r²SCAN+D3(BJ)-ATM predicts that H$_{\mathrm{O}}$ (1-fold site) in orthorhombic V$_2$O$_5$ (Pmmn) (doped with 5% hydrogen) has a total magnetic moment per cell of 1 μ_B and a maximum local spin moment of 0.316 μ_B.
HSE06 predicts that the (010) BiInO$_3$ surface (Pna2$_1$) (5.6 Å slab) has a mean nearest-neighbour (NN) spacing of 2.106 angstrom, a film thickness measured between the outermost atomic centers of 4.729 angstrom and a separation of the closest pair of atoms of 2.071 angstrom.
PET-OMat-S (machine-learned potential) gives Ti3Ta2Ru4Co (P4mm) a volume of 14.9 Å³ per atom.
HSE06 predicts that ZrZn$_2$Al$_5$ (P$\bar{1}$) has a mean density of states in a window of roughly ±0.4 eV centred on E$_F$ of 0.242 states/eV per atom.
HISS gives GdNi$_4$In (F$\bar{4}$3m) a computed E$_g$ of 0.00 eV.
PBEsol predicts that a (10-10) film of TiV2 (about 13 Å thick, with Zn for the outermost V) has a workfunction of 4.13 eV.
PBEsol gives Ir$_5$CoAl$_4$ (P4/mmm) a polycrystalline transverse sound velocity of 2.906 km s⁻¹ and a Debye temperature from elastic constants of 408.6 K.
LDA predicts that the (100) BaMgY$_2$O$_5$ surface (Immm) (7.5 Å slab) has a VBM depth below vacuum of 4.42 eV.
SevenNet-l3i5 (machine-learned potential) gives BaSrLa2F10 (I4/mmm) a maximum phonon frequency at Γ (simulation cell) of 437.5 1/cm.
PBEsol predicts that the (110) surface of Au3In2Bi2 (C2/m) (4.1 Å film) has a mean density of states in a window of roughly ±0.2 eV centred on E$_F$ of 0.545 states/eV per atom.
r²SCAN gives tetragonal TaCaNO2 (I4/mcm) a volume of 12.1 Å³ per atom.
PET-MAD-S 1.6 (machine-learned potential) predicts that RaSr$_2$Cd$_6$As$_6$ (P$\bar{3}$1m) has a G$_{VRH}$ of 25.40 GPa, a Hill Young's modulus E$_H$ of 64.65 GPa, a maximum phonon frequency at Γ (simulation cell) of 185.6 1/cm, a mixing energy relative to RaCd$_2$As$_2$ and SrCd$_2$As$_2$ in the P$\bar{3}$m1 structure of 12.37 meV atom⁻¹, a Poisson's ratio ν$_H$ in the Hill approximation of 0.273 and an aggregate compressional wave velocity V$_P$ of 3.608 km s⁻¹.
HISS predicts that P substituting for Se (4-fold site) in Fe3Se4 (R-3) (1 in 16) has a total magnetic moment per cell of 31 μ_B and a maximum local spin moment of 3.033 μ_B.
PBEsol gives neutral La$_{\mathrm{Ni}}$ (site 1 of 3) in La$_2$Ni$_4$AgP$_3$ (P$\bar{4}$m2) (30-atom supercell) a mean density of states in a window of roughly ±0.4 eV centred on E$_F$ of 0.485 states/eV per atom.
PBEsol predicts that LiErNiSn (F$\bar{4}$3m) has a computed E$_g$ of 0.00 eV.
SCAN predicts that the (11$\bar{2}$0) ordered Mg$_{0.5}$Hg$_{0.5}$Te surface (P3m1) (9.2 Å slab) has a computed direct gap E$_g$,dir of 1.521 eV.
MS-B86bl predicts that a (10$\bar{1}$1)-oriented slab of Pd$_7$Ag$_2$ (film thickness ~11 Å, {311}-oriented with respect to the parent cubic axes) has a mean density of states in a window of roughly ±0.2 eV centred on E$_F$ of 1.393 states/eV per atom.
SOGGA gives the (001) YNiGa$_2$ surface (Cmcm) (13.1 Å slab) (remark: doubtful: it includes the strain energy of another functional's geometry) an E$_{surf}$ of 1.80 J/m².
PET-OMat-S (machine-learned potential) gives the (001) FePt$_2$ surface (I4$_1$/amd) (17.2 Å slab) an E$_{surf}$ of 2.27 J/m².
PBEsol predicts that Li$_{\mathrm{Mg}}$ in MgCe$_2$Si$_2$ (P4/mbm) (substitution level 1/6) has a mean density of states in a window of roughly ±0.4 eV centred on E$_F$ of 3.363 states/eV per atom, a total magnetic moment per cell of 6.231 μ_B and a maximum local spin moment of 0.483 μ_B.
PBEsol+D3(BJ) gives Cd$_{\mathrm{In}}$ in InB$_3$P$_2$As$_2$ (Amm2) (doped with 25% cadmium) a mean density of states in a window of roughly ±0.4 eV centred on E$_F$ of 0.093 states/eV per atom.
r²SCAN predicts that CsCrSe2 (R-3m) has a total magnetic moment per atom of 0.75 Bohr magnetons per atom.
HSE06 gives CaRuC (P4/nmm) a mean density of states in a window of roughly ±0.4 eV centred on E$_F$ of 0.247 states/eV per atom, a G$_{VRH}$ of 42.64 GPa, a Hill Young's modulus E$_H$ of 104.6 GPa, a c$_{13}$ of 12.81 GPa, a c$_{33}$ of 70.54 GPa and a c$_{44}$ of 15.79 GPa.
r²SCAN gives Ba$_{\mathrm{Rb}}$ in Rb$_2$ZrBr$_6$ (I4/m) (substitution level 1/8) a unit cell dimension a of 7.512 angstrom, a lattice constant c of 11.03 angstrom, an average distance from the impurity site to the 12 nearest atoms of 3.699 angstrom and a volume change per atom of -0.669 %.